Calculated properties

crystal, symmetry, case, theory, result
rhombohedral SnGe6, R-3m, -, AM05, density of states N(E) averaged over approximately E_F ± 0.4 eV 0.064 states/eV per atom
orthorhombic NbHf3CN2, Imm2, "neutral hafnium-site vacancy (site 2 of 3), 35-atom host supercell", r2SCAN, density of states N(E) averaged over approximately E_F ± 0.4 eV 0.411 states/eV per atom
hexagonal Sc10Sb3Te3, P-62m, "lutetium atom occupying a scandium lattice site (next to 3 Sb, 2 Sc and 3 Te), site fraction 1/20", r2SCAN, density of states N(E) averaged over approximately E_F ± 0.4 eV 0.749 states/eV per atom
tetragonal NiFeMn2, P4/mmm, "copper atom occupying an iron lattice site, site fraction 1/8", PBEsol, density of states N(E) averaged over approximately E_F ± 0.4 eV 1.112 states/eV per atom; spin polarization near the Fermi level 24.41 %; total magnetic moment per cell 58.77 μB; maximum site-projected spin moment 2.860 μB
tetragonal InIr2Zr, P4/mmm, "tantalum atom occupying a zirconium lattice site, site fraction 1/8", HSEsol, density of states N(E) averaged over approximately E_F ± 0.4 eV 0.270 states/eV per atom
monoclinic SnInSr2, P2_1/m, "calcium atom occupying a strontium lattice site (next to 4 In and 3 Sn), site fraction 1/16", SOGGA, density of states N(E) averaged over approximately E_F ± 0.4 eV 0.561 states/eV per atom
FeCoPdNi, P4mm, "neutral Co-on-Pd antisite, 32-atom cell", vdW-DF2, density of states N(E) averaged over approximately E_F ± 0.4 eV 1.087 states/eV per atom; spin polarization near the Fermi level -62.14 %; total magnetic moment per cell 43.72 μB; maximum site-projected spin moment 2.655 μB
Zr3O, P6322, "Cr substituting for Zr, 1 in 18", r2SCAN, density of states N(E) averaged over approximately E_F ± 0.4 eV 0.633 states/eV per atom; spin polarization near the Fermi level 5.05 %; total magnetic moment per cell 2.793 μB; maximum site-projected spin moment 3.432 μB
tetragonal CuO, P4_2/mmc, -, PBEsol, density of states N(E) averaged over approximately E_F ± 0.4 eV 0.566 states/eV per atom
monoclinic Bi3In3Ni4, Pm, "manganese atom occupying a nickel lattice site (site 3 of 4), x_Mn = 25%", AM05, density of states N(E) averaged over approximately E_F ± 0.4 eV 0.638 states/eV per atom; spin polarization near the Fermi level -15.24 %; total magnetic moment per cell 3.553 μB; maximum site-projected spin moment 3.197 μB
NbVAl6, P4/mmm, "Ti substituting for V, 1 in 4", PBEsol, density of states N(E) averaged over approximately E_F ± 0.4 eV 0.265 states/eV per atom
Ta2N, P-31m, -, rev-vdW-DF2, density of states N(E) averaged over approximately E_F ± 0.4 eV 0.374 states/eV per atom
tetragonal Zn3PtBa, I4mm, "silver atom occupying a zinc lattice site (5-fold site), site fraction 1/15", PBEsol, density of states N(E) averaged over approximately E_F ± 0.4 eV 0.472 states/eV per atom
CrB-type YSi, Cmcm, "platinum atom occupying an yttrium lattice site, x_Pt = 25%", PBEsol, density of states N(E) averaged over approximately E_F ± 0.4 eV 0.557 states/eV per atom
tetragonal Al2Co3Mo, P4/mmm, "indium atom occupying an aluminum lattice site, x_In = 25%", mBEEF, density of states N(E) averaged over approximately E_F ± 0.4 eV 0.573 states/eV per atom
monoclinic Cu2Ag7, C2/m, "neutral copper-on-silver antisite defect (site 2 of 4), 36-atom host supercell", r²SCAN+SOC, density of states N(E) averaged over approximately E_F ± 0.4 eV 0.273 states/eV per atom